Q: What does rev-vdW-DF2 give for Ge2SeTe (Pmn21) (remark: doubtful: the gap is so narrow that the bands may be inverted)?
A: The CBM effective mass is 0.23 mₑ.

Task: estimate the DFT-PBEsol result for Li4TiS4 (I-42m).
Answer: CBM effective mass 1.03 mₑ

Task: estimate the DFT-PBEsol result for kyanite (Al2SiO5) (P-1) (+1.5% uniaxial strain along [010]).
Answer: CBM effective mass 0.40 mₑ

Q: What does r²SCAN-L give for C10H5Cl2NO2 (P-1) (at a pressure of 3 GPa) (remark: doubtful)?
A: The CBM effective mass is 5.75 mₑ.

Q: What does PBEsol+D3 give for wurtz-kesterite Ag2ZnSiS4?
A: The CBM effective mass is 0.20 mₑ.

Task: estimate the rVV10 result for C6H6INO (P21) (remark: doubtful).
Answer: CBM effective mass 4.26 mₑ

Task: estimate the DFT-PBEsol result for Sr2BiSbO6 (R-3) (at a pressure of 8 GPa).
Answer: CBM effective mass 0.51 mₑ

Q: What does DFT-r2SCAN give for Be2Cd3SSe4 (I-4m2)?
A: The CBM effective mass is 0.16 mₑ.

Task: estimate the DFT (LDA) result for InAlN2 (Pca21).
Answer: CBM effective mass 0.20 mₑ

Task: estimate the HISS result for Ge2H8NO2P (P21/c).
Answer: CBM effective mass 1.47 mₑ

Q: What does PBEsol+D3(BJ) give for monoclinic benzene (C6H6) (P21/c) (+1.5% biaxial strain in the (001) plane)?
A: The CBM effective mass is 1.53 mₑ.

Task: estimate the r²SCAN+rVV10 result for Si6H22N2O6P2 (P21/c) (remark: doubtful).
Answer: CBM effective mass 2.08 mₑ